La$_{8}$Co$_{2}$S (C2/m, monoclinic); r2SCAN meta-GGA; avg. Bader vol. (La) 32.4 Å^3; avg. Bader vol. (Co) 27.0 Å^3; avg. Bader vol. (S) 26.5 Å^3
Cs$_{2}$Ag$_{3}$Br$_{5}$ (C2/m, monoclinic); r2SCAN+rVV10; avg. Bader vol. (Cs) 37.1 Å^3; avg. Bader vol. (Ag) 20.9 Å^3; avg. Bader vol. (Br) 35.7 Å^3